Simulation summary

| compound | space group | case | measured | functional | remark | mean electron effective mass [electron masses] |
|---|---|---|---|---|---|---|
| ordered Sc0.6Ga0.4N | #166 | - | - | DFT-PBEsol | - | 0.44 |
| ilmenite NbNaO3 | - | - | - | DFT (LDA) | doubtful | 2.15 |
| AlGa2P2As | #156 | - | - | DFT-PBE | - | 0.10 |
| AlB3N4 | #6 | +3.6% shear strain between [100] and [010] | - | DFT-PBEsol | - | 0.62 |
| Cd3Te3O10 | #4 | - | - | DFT-PBEsol | - | 1.32 |
| calcium zinc fluoride (Ca3ZnF8) | #65 | - | - | DFT-PBE | - | 0.59 |
| wurtzite BeS | #186 | - | - | DFT-PBEsol | - | 0.41 |
| Al4Se3S | P3m1 | - | - | PBE+D3(BJ) | - | 0.77 |
| ordered Mg0.75Zn0.25Se | #8 | - | - | DFT-r2SCAN | - | 0.20 |
| WSeTe | P63mc | - | - | rev-vdW-DF2 | - | 0.46 |
| AlCl3 | - | sheet, -1% biaxial strain in its plane | - | DFT-PBEsol | - | 1.25 |
| lanthanum niobium oxide (LaNbO4) | #65 | - | - | mBJ | - | 1.12 |
| cubic TiPbO3 | - | - | - | DFT-PBEsol | doubtful | 0.65 |
| SnGeSi2O8 | #65 | at 15 GPa | - | DFT-PBEsol | - | 0.34 |
| lithium copper indium telluride (LiCuIn2Te4) | #82 | +3% biaxial strain in the (001) plane, other dimensions held | - | DFT-PBEsol | - | 0.07 |
| cubic perovskite HfSrS3 | - | - | - | DFT (LDA) | - | 0.19 |
| ZrSi5N8 | #166 | - | - | GFN1-xTB (tight binding) | doubtful | 2.59 |
| indium oxide (In2O3) | #152 | - | In2O3 (Ia-3): electron mass = 0.3 m_e (crystalline) | DFT-PBEsol | doubtful: the gap is so narrow that the bands may be inverted | 0.13 |
| Na2GeO2 | P212121 | - | - | DFT-PBEsol | - | 1.44 |
| copper tantalum oxide (CuTaO3) | #167 | - | - | DFT-r2SCAN | - | 0.57 |
| ordered Cd0.25Zn0.75O | #8 | - | - | PW91 | - | 0.10 |
| yttrium scandium gallium nitride (YScGaN3) | #44 | on the lattice of YScInN3 | - | DFT (LDA) | - | 0.42 |
| GeSi2 | #8 | +1.5% uniaxial strain along [001] | - | DFT (LDA) | - | 0.28 |
| Ge2ZrSnO6 | #160 | - | - | DFT-PBEsol | - | 0.73 |